Computed values

Within r²SCAN, rhombohedral Ge2Pd6Pt [No. 166] is found to have an absorption cross section per unit volume of a small sphere in water from 400 to 700 nm of 18 μm²/μm³ and an absorption cross section per unit volume of a small sphere in water from 700 to 1350 nm of 4.5 μm²/μm³.

tetragonal AlPdRuTi [No. 99] was studied in r²SCAN, where its absorption cross section per unit volume of a small sphere in water from 400 to 700 nm equals 9.1 μm²/μm³ and its absorption cross section per unit volume of a small sphere in water from 700 to 1350 nm equals 4.7 μm²/μm³.

hexagonal Co6HfP4 [No. 187] was studied in r²SCAN, where its absorption cross section per unit volume of a small sphere in water from 400 to 700 nm equals 11 μm²/μm³ and its absorption cross section per unit volume of a small sphere in water from 700 to 1350 nm equals 4.0 μm²/μm³.

monoclinic BiGe2Te3Y6 [No. 12] was studied in r²SCAN+rVV10, where its absorption cross section per unit volume of a small sphere in water from 400 to 700 nm equals 13 μm²/μm³ and its absorption cross section per unit volume of a small sphere in water from 700 to 1350 nm equals 3.5 μm²/μm³.